Compound	Case	Method	Remark	Result
alpha-cristobalite SiO₂ (101) surface carrying 4.9 × 10¹⁴ single silanols/cm²	band of the C-C stretch of CH bonded to two C and Hf (mixed with the bend of CH bonded to two C and Hf; the higher in wavenumber of 2 such; 4 modes per cell) at the reacting site after the step O-H* + HfCp2Cl2 → O-Hf(C5H5)2Cl* + HCl, 1.6 nm² cell	GGA-PBEsol	not checked against measurements; the product may have lower forms; rough, from few k-points	infrared intensity per cell, sum of the two in-plane polarizations 4.5 km/mol
otherwise hydrogen-terminated Si(110) surface	band of the P-H stretch of PH2 bonded to Ge (2 modes per cell) at the reacting site after the step PH3(g) → PH2* + H* (at two bonded surface atoms (bare Ge and bare Ge)), 1.3 nm² cell	GGA-PBEsol	not checked against measurements; the product may have lower forms	IR intensity per cell from the dynamic dipole normal to the surface 0.1 km/mol
β-Si₃N₄(0001) with 6.0 NH₂/nm² and 6.0 NH/nm²	band of the twist of NH2 bonded to Hf and Si (mixed with the rock of NH2 bonded to Hf and Si; one mode per cell) at the reacting site after the step N-Hf(NH2)(NEtMe)2* + NH3 → N-Hf(NH2)2(NEtMe)* + HNEtMe (earlier: Hf(NEtMe)4 binds at N-H and loses NEtMe as HNEtMe, then NH3 replaces the grafted group's NEtMe with NH2, releasing HNEtMe), 1.5 nm² cell	r2SCAN+rVV10	not checked against measurements; the product may have lower forms	IR intensity per cell from the dynamic dipole normal to the surface 0.1 km/mol
amorphous InGaZnO4 with 6.9 OH per nm²	band of the skeletal bend at O bonded to Al, C and Ga (mixed with the Al-O stretch of O bonded to Al, C and Ga; one mode per cell) at the reacting site before the step O-AlMe(OiPr)* + H2O → O-Al(OH)(OiPr)* + CH4 (earlier: AlMe2(OiPr) monomer binds at O-H and loses Me as CH4), 1.2 nm² cell	GGA-PBEsol	not checked against measurements; one small patch, and a learned potential made the glass; rough, from few k-points	infrared intensity per cell, sum of the two in-plane polarizations 58 km/mol
bare Mo(110)	band of the bend of CH bonded to two C and two Mo (mixed with the bend of CH bonded to two C and Mo; C-C stretch of CH bonded to two C and Mo; the 3rd highest in wavenumber of 5 such; one mode per cell) at the reacting site after the step C5H5* → C5H4* + H* (earlier: Cp is adsorbed alone), 1.1 nm² cell	r2SCAN+rVV10	not checked against measurements; the product may have lower forms	IR intensity per cell from the dynamic dipole normal to the surface 3.0 km/mol